Computed values

1. Ti₈AgPdZn₂ (space group I4/mmm): optB88-vdW (remark: doubtful: it includes the strain energy of another functional's geometry) energy of mixing from Ti4AgZn and Ti4PdZn in the P4/mmm structure 6.115 meV/atom